Calculated properties

compound; space group; case; theory; remark; result
Sr4ZnIn; -; (110)-oriented slab, ca. 8 Å thick, outermost indium exchanged for aluminum; optB88-vdW; -; near-Fermi-level density of states (DOS, window half-width ≈ 0.2 eV) 0.851 states/eV per atom
Y3Zn2Si4(010) surface; C2/m; thickness t = 8.1 Å; HSE06 hybrid DFT; -; near-Fermi-level density of states (DOS, window half-width ≈ 0.2 eV) 0.342 states/eV per atom
Ti3TaSn2; P-3m1; (10-10) surface, 12.1 Å film; r2SCAN meta-GGA; -; near-Fermi-level density of states (DOS, window half-width ≈ 0.2 eV) 0.871 states/eV per atom
Sc3ZnAl2(110) surface; P4/mmm; thickness t = 4.6 Å; DFT (PBEsol); -; near-Fermi-level density of states (DOS, window half-width ≈ 0.2 eV) 0.953 states/eV per atom
ScZr2Ni2; P4/mbm; -; DFT (PBEsol); -; "near-Fermi-level density of states (DOS, window half-width ≈ 0.2 eV) 0.976 states/eV per atom; Voigt–Reuss–Hill shear modulus 35.38 GPa; E_Hill 97.01 GPa; stiffness matrix element C11 156.4 GPa; stiffness matrix element C12 125.7 GPa; stiffness matrix element C13 95.40 GPa"
Au2GeSb; R-3m; -; DFT-LDA; -; "near-Fermi-level density of states (DOS, window half-width ≈ 0.2 eV) 0.422 states/eV per atom; Fermi-surface average of vF 10.27 10⁵ m/s"
Ba4Mg5La; P4/mmm; (110) surface, 11.8 Å film; r2SCAN meta-GGA; doubtful; near-Fermi-level density of states (DOS, window half-width ≈ 0.2 eV) 1.130 states/eV per atom
Sc4ZrCu5(101) surface; P4/mmm; thickness t = 12.6 Å; r2SCAN+rVV10; -; near-Fermi-level density of states (DOS, window half-width ≈ 0.2 eV) 0.853 states/eV per atom
TiMnRuSn; F-43m; -; DFT-LDA; -; "near-Fermi-level density of states (DOS, window half-width ≈ 0.2 eV) 0.799 states/eV per atom; Fermi-surface average of vF 1.898 10⁵ m/s; near-EF spin polarization -76.73 %; maximum local spin moment 0.952 Bohr magnetons"
ZrInSn(001) surface; Cmcm; thickness t = 6.2 Å; HSE06 hybrid DFT; -; near-Fermi-level density of states (DOS, window half-width ≈ 0.2 eV) 0.558 states/eV per atom
Ag2ClF2(001) surface; Fddd; thickness t = 9.5 Å; DFT (PBEsol); -; near-Fermi-level density of states (DOS, window half-width ≈ 0.2 eV) 0.617 states/eV per atom
Zr2AgZn6(10-10) surface; P6/mmm; thickness t = 13.1 Å; DFT (PBEsol); -; near-Fermi-level density of states (DOS, window half-width ≈ 0.2 eV) 0.653 states/eV per atom